Simulation summary

According to r2SCAN, Cu2O3 (R-3c) has a volume of 9 Å³/atom.